With optPBE-vdW, we obtain for a neutral Ti vacancy in ZrTiMo2Si4 (Pmm2) (32-atom cell) a density of states N(E) averaged over approximately E_F ± 0.4 eV of 0.697 states/eV per atom.

Calculations on the point defect v_Ni⁰ in MoNiCu (No. 187) (36-atom cell) with r²SCAN yield a density of states N(E) averaged over approximately E_F ± 0.4 eV of 0.480 states/eV per atom.

With r2SCAN-L, we obtain for the point defect Sn_Ti in C54 titanium disilicide (No. 70) (1 in 12) a density of states N(E) averaged over approximately E_F ± 0.4 eV of 0.383 states/eV per atom.

Calculations on CrMo₃Fe₂ (No. 38) with r²SCAN (remark: doubtful) yield a density of states N(E) averaged over approximately E_F ± 0.4 eV of 0.658 states/eV per atom, a spin polarization P close to the Fermi level of 4.73 % and a largest single-site spin moment (m_max) of 2.797 μ_B.

With DFT-LDA, we obtain for the point defect Cu_Ca⁰ (15-fold site) in Ca₃Cu₈Ga₃ (No. 2) (28-atom cell) a density of states N(E) averaged over approximately E_F ± 0.4 eV of 0.391 states/eV per atom.

With r2SCAN+SOC, we obtain for the point defect Al_Co in HfCoSi (No. 62) (12.5% Al) a density of states N(E) averaged over approximately E_F ± 0.4 eV of 0.585 states/eV per atom.

Calculations on Ti2AlN (P63/mmc) with HSE yield a density of states N(E) averaged over approximately E_F ± 0.4 eV of 0.332 states/eV per atom.

With r2SCAN+rVV10, we obtain for the point defect Si_Mn⁰ in LaMn₂BSi₂ (No. 123) (24-atom cell) a density of states N(E) averaged over approximately E_F ± 0.4 eV of 0.411 states/eV per atom, a spin polarization P close to the Fermi level of -12.06 %, a M_tot per cell of 17.78 μ_B and a largest single-site spin moment (m_max) of 2.782 μ_B.

With HSE, we obtain for the point defect La_Y in YZnNiGe₂ (No. 119) (1 in 5) a density of states N(E) averaged over approximately E_F ± 0.4 eV of 0.195 states/eV per atom.

Calculations on the point defect Si_Ga (site 2 of 3) in ordered SrGa₁.₅Al₀.₅ (No. 187) (1 in 12) with GGA-PBEsol yield a density of states N(E) averaged over approximately E_F ± 0.4 eV of 0.463 states/eV per atom.

Calculations on the point defect Sb_Sn in ZrNbSn (No. 139) (1 in 10) with GGA-PBEsol yield a density of states N(E) averaged over approximately E_F ± 0.4 eV of 0.544 states/eV per atom.

Calculations on the point defect v_Pd⁰ in Co₂Pd (No. 189) (36-atom cell) with optPBE-vdW yield a density of states N(E) averaged over approximately E_F ± 0.4 eV of 1.076 states/eV per atom, a spin polarization P close to the Fermi level of -73.56 % and a largest single-site spin moment (m_max) of 1.834 μ_B.